Calculated properties

Compound	Symmetry	Case	Method	Remark	Surface energy [J/m²]
CaLaYAg	P4mm	(110) surface, 10.2 Å film	r2SCAN+D3(BJ)-ATM	-	0.8
ThFe2Ge2	I4/mmm	(101) surface, 7.5 Å film	HSE03	doubtful: it includes the strain energy of another functional's geometry	2.1
CoCu2Al3	P3m1	(11-20) surface, 5.4 Å film	vdW-DF-cx	doubtful: it includes the strain energy of another functional's geometry	1.9
Mg3Au2Zn4	C2/m	(010) surface plane, 8.5 Å film	N12	doubtful: it includes the strain energy of another functional's geometry	1.0
SrCF	C2/m	(010) surface plane, 6.1 Å film	PBEsol	-	0.7
LaTeSe2O	P4/nmm	(100) surface, 6.2 Å film	SevenNet-0 (machine-learned potential)	-	0.3
TaW2MoN4	P-6m2	(11-20) surface, 4.3 Å film	r²SCAN	-	2.7
aluminium sulphide	C2/m	(100) surface plane, 14.9 Å film	HSE12	doubtful: it includes the strain energy of another functional's geometry	0.2
RuPd2NiGe2	P42/nmc	(001) surface plane, 6.4 Å film	HSE06	doubtful: it includes the strain energy of another functional's geometry	1.3
VMn5Ga4	P4/mmm	(110) surface plane, 6.0 Å film	PET-OMat-S (machine-learned potential)	-	1.4
SrCaNb2O6	I-42m	(100) surface plane, 11.2 Å film	r2SCAN+rVV10	-	1.6
Zn6S5Se	C2	(100) surface plane, 17.2 Å film	r2SCAN+SOC	doubtful: it includes the strain energy of another functional's geometry	0.5
Ga2Al2AsSb3	Cm	(010) surface plane, 10.7 Å film	HSE06	-	0.6
Y2IrNiAl	Imm2	(100) surface, 6.2 Å film	vdW-DF2	doubtful: it includes the strain energy of another functional's geometry	1.2
BaZn2Sb2	P4/nmm	(100) surface, 10.1 Å film	r2SCAN+SOC	doubtful: it includes the strain energy of another functional's geometry	0.4
BaPdSn3	I4mm	(100) surface plane, 4.9 Å film	PET-OMat-S (machine-learned potential)	-	0.5